Calculated properties

GeO2 on Ge(001), O atom (bonded to 2 Ge at 1.73 to 1.75 Å with an angle of 129°; 2.7 Å from the defect's centre; 4.0 Å into the amorphous GeO2 from the interface) at an O vacancy (charge 0; 1.5 Å into the amorphous GeO2 from the interface) in a stack / HSE06 ΔSCF (remark: atoms' shifts narrowly missed their lab check; one small model of the interface) / O 1s binding energy shift relative to the average inside the defect-free amorphous GeO$_2$ -0.53 eV
hydroxylated alpha-phase Al$_2$O$_3$ (0001) with 15.3 × 10¹⁴ bridging OH groups per cm², O atom (in a molecule with no bond to the surface; bonded to C; accepting 2 H bonds from O) of intact adsorbed 2,2,6,6-tetramethyl-3,5-heptanedione (enol), surface coverage 0.73 nm⁻² / r²SCAN ΔSCF on r²SCAN+rVV10 geometries (remark: not checked against measurements) / core-level O 1s binding-energy shift (relative to O bonded to C in gaseous Hthd) -0.49 eV / initial-state part of the O 1s shift (relative to O bonded to C in gaseous Hthd) 0.33 eV / final-state (screening) part of the O 1s shift (relative to O bonded to C in gaseous Hthd) -0.82 eV
bixbyite In2O3 (space group Ia-3), Al on In's site next to Hf on In's site, charge +1, on the In site with 6 O at 2.18 Å and the In site with 6 O at 2.13 to 2.23 Å, atom: O with 1 Al at 2.05 Å, 1 Hf at 2.07 Å and 2 In at 2.30 to 2.32 Å, 2.0 Å from the defect / PBEsol ΔSCF on r²SCAN geometries (remark: such values missed their lab check) / change in oxygen 1s binding energy from its perfect-crystal value 0.39 eV
amorphous In$_3$GaZn$_2$O$_8$ capped with amorphous Al$_2$O$_3$, O atom (bonded to 1 Zn at 1.94 Å, 1 Ga at 1.99 Å and 1 In at 2.19 Å; 3.1 Å from the defect's centre; 2.7 Å into the amorphous In3GaZn2O8 from the interface) at an O vacancy with added N (charge -1; 0.1 Å into the amorphous In3GaZn2O8 from the interface) in a stack / r²SCAN ΔSCF on HSE06 geometries (remark: atoms' shifts narrowly missed their lab check; one small model of the interface) / O 1s binding energy shift relative to the average inside the defect-free amorphous In$_3$GaZn$_2$O$_8$ -0.21 eV
Al2O3 on 4H-SiC(0001), O atom (bonded to 3 Al at 1.77 to 1.81 Å; 4.1 Å from the defect's centre; 4.4 Å into the amorphous Al2O3 from the interface at the C face (000-1) of 4H-SiC) at an O vacancy (charge +2; 2.1 Å into the amorphous Al2O3 from the interface at the C face (000-1) of 4H-SiC) in a stack / HSE06 ΔSCF (remark: atoms' shifts narrowly missed their lab check; one small model of the interface; includes a wider rearrangement of the stack) / defect-induced shift in the O 1s binding energy of the same atom 1.91 eV
2H-MoS2 (space group P63/mmc), O on S's site next to W on Mo's site, 2H polytype, at the measured lattice, charge 0, atom: O with 1 W at 2.05 Å and 2 Mo at 2.08 Å, part of the defect / HSE06 ΔSCF on r²SCAN geometries (remark: such values missed their lab check) / O 1s BE shift referenced to the oxygen-on-sulfur defect with charge 0 0.13 eV
Al$_2$O$_3$/Al$_{0.25}$Ga$_{0.75}$N(0001) interface, O atom (bonded to 3 Al at 1.76 to 2.08 Å; 2.8 Å from the defect's centre; 5.1 Å into the amorphous Al2O3 from the interface at the Ga face (0001) of Al0.25Ga0.75N) at an O vacancy (charge 0; 3.6 Å into the amorphous Al2O3 from the interface at the Ga face (0001) of Al0.25Ga0.75N) in a stack / r²SCAN ΔSCF on HSE06 geometries (remark: atoms' shifts narrowly missed their lab check; one small model of the interface; the glass has partly ordered) / O 1s binding energy shift relative to the average inside the defect-free amorphous Al$_2$O$_3$ -0.71 eV
amorphous In-Ga-Zn oxide (In:Ga:Zn = 2:3:1), O atom (neighbours Zn at 1.95 Å (which has 5 O), In at 2.10 Å (6 O), In at 2.22 Å (5 O), In at 2.35 Å (6 O); 2.48 Å from the defect) at interstitial H (charge -1; as H on metal; nearest metals In at 1.9 Å, In at 2.0 Å, Ga at 3.0 Å, Ga at 3.2 Å and In at 3.4 Å) / LAK ΔSCF on r²SCAN geometries (remark: not checked against measurements; a learned potential made the glass; the structure isn't a minimum in HSE06; usually not the lowest form at this charge; without the cell's charged background, about 0.2 eV higher per unit of positive charge) / XPS chemical shift ΔE$_b$ of the O 1s level relative to its mean in the defect-free film -0.53 eV
SiO$_2$-on-silicon system with (110) substrate orientation, O atom (bonded to 1 P at 1.61 Å and 1 Si at 1.63 Å with an angle of 153°; bonded to the added P; 1.8 Å into the amorphous SiO2 from the interface) at a Si dangling bond (backed by two O and one Si) with P in place of the Si (charge 0; 1.5 Å into the amorphous SiO2 from the interface) in a stack / PBEsol ΔSCF on HSE06 geometries (remark: atoms' shifts narrowly missed their lab check; one small model of the interface) / O 1s binding energy shift relative to the average inside the defect-free amorphous SiO$_2$ -0.56 eV / ΔE$_{init}$(O 1s) relative to the mean binding energy inside defect-free a-SiO$_2$ 0.41 eV / total minus initial-state O 1s BE shift, both measured from the mean line inside the amorphous SiO$_2$ with the defect absent -0.97 eV
β-phase Ga$_2$O$_3$($\bar{2}$01) with an amorphous Al$_2$O$_3$ overlayer, O atom (bonded to 1 H at 0.99 Å and 2 Al at 1.79 to 1.83 Å; bonded to the added H; 3.7 Å into the amorphous Al2O3 from the interface) at interstitial H (charge +1; 4.5 Å into the amorphous Al2O3 from the interface) in a stack / PBEsol ΔSCF on HSE06 geometries (remark: atoms' shifts narrowly missed their lab check; one small model of the interface; the glass has partly ordered; includes a wider rearrangement of the stack; includes this model's interface dipole) / O 1s core-level shift relative to the mean line in defect-free β-Ga$_2$O$_3$ 1.77 eV / initial-state part of the O 1s shift (relative to the mean line inside the β-Ga2O3 without the defect) 0.41 eV / final-state (screening) part of the O 1s shift (relative to the mean line inside the β-Ga2O3 without the defect) 1.36 eV
amorphous InGaZnO$_4$ capped with amorphous SiO$_2$, added O atom (bonded to 1 Zn at 1.88 Å, 1 Ga at 1.90 Å and 1 In at 2.01 Å; 1.8 Å into the amorphous InGaZnO4 from the interface) at interstitial O (charge -2; 1.8 Å into the amorphous InGaZnO4 from the interface) in a stack / HSE06 ΔSCF (remark: atoms' shifts narrowly missed their lab check; one small model of the interface; includes a wider rearrangement of the stack) / O 1s binding energy shift relative to the average inside the defect-free amorphous InGaZnO$_4$ -1.34 eV
SiO2 on 4H-SiC(1-100), O atom (bonded to 1 C at 1.46 Å and 1 Si at 1.66 Å with an angle of 108°; 6.2 Å from the defect's centre; 1.0 Å into the amorphous SiO2 from the interface) at interstitial H (charge +1; 1.3 Å into the amorphous SiO2 from the interface) in a stack / PBEsol ΔSCF on HSE06 geometries (remark: atoms' shifts narrowly missed their lab check; one small model of the interface) / O 1s binding energy shift relative to the average inside the defect-free amorphous SiO$_2$ -0.28 eV / ΔE$_{init}$(O 1s) relative to the mean binding energy inside defect-free a-SiO$_2$ 0.69 eV / total minus initial-state O 1s BE shift, both measured from the mean line inside the amorphous SiO$_2$ with the defect absent -0.97 eV
hydroxyl-covered anatase TiO$_2$(001) with a terminal OH density of 4.7 × 10¹⁴ cm⁻², O atom (in C4H9O; bonded to C, and to Ti of the surface; accepting an H bond from O) of the adsorbed product of the step OH* + tBuOH → OtBu* + H2O, surface coverage 0.78 nm⁻² / r²SCAN ΔSCF on r²SCAN+rVV10 geometries (remark: not checked against measurements; the real surface's full reconstruction is left out; the product may have lower forms) / core-level O 1s binding-energy shift (relative to O bonded to H and C in gaseous tBuOH) -1.73 eV / initial-state part of the O 1s shift (relative to O bonded to H and C in gaseous tBuOH) 1.24 eV / final-state (screening) part of the O 1s shift (relative to O bonded to H and C in gaseous tBuOH) -2.97 eV
hydroxylated h-La$_2$O$_3$(0001) with 10.0 OH nm⁻², surface O atom (bonded to H and La, and to Hf of the adsorbate; donating an H bond to O; 0.2 Å above the adsorbate-free surface's top heavy atom) beside the adsorbed product of the step O-Hf(C5H5)(NMe2)2* + H2O → O-Hf(C5H5)(NMe2)(OH)* + HNMe2 (earlier: HfCp(NMe2)3 binds at O-H and loses NMe2 as HNMe2), surface coverage 0.83 nm⁻² / r²SCAN ΔSCF on r²SCAN+rVV10 geometries (remark: its lab check passed, but had no case like this; one of several forms of this termination; the surface is metastable, as it has a lower form; the substrate's O line converged slowly; the product may have lower forms; a little less sure, as it converged slowly) / ΔE$_B$(O 1s) relative to the substrate line 2.40 eV / final-state component of the O 1s CLS (referenced to the substrate line) 1.16 eV
amorphous Al2O3 on amorphous InGaZnO4, O atom (bonded to 1 H at 0.97 Å, 1 Ga at 1.85 Å and 1 Zn at 1.94 Å; bonded to the added H; 1.5 Å into the amorphous InGaZnO4 from the interface) at Sn on Ga's site with added H (charge +2; 2.0 Å into the amorphous InGaZnO4 from the interface) in a stack / r²SCAN ΔSCF on HSE06 geometries (remark: atoms' shifts narrowly missed their lab check; one small model of the interface; includes a wider rearrangement of the stack) / defect-induced shift in the O 1s binding energy of the same atom 2.56 eV
amorphous In-Ga oxide (In:Ga = 1:2), O atom (of a hydroxyl; neighbours Ga at 1.94 Å (which has 4 O), In at 2.13 Å (6 O); H at 0.984 Å; 0.98 Å from the defect) at interstitial H (charge -1; as a hydroxyl; nearest metals Ga at 2.5 Å, In at 2.6 Å, Ga at 2.8 Å, In at 2.9 Å and Ga at 2.9 Å) / r²SCAN ΔSCF (remark: a learned potential made the glass; metals trap two of the electrons, and in HSE06 such forms are almost never as stable as charge +1; includes a lasting rearrangement of the glass; without the cell's charged background, about 0.2 eV higher per unit of positive charge) / XPS chemical shift ΔE$_b$ of the O 1s level relative to its mean in the defect-free film 0.53 eV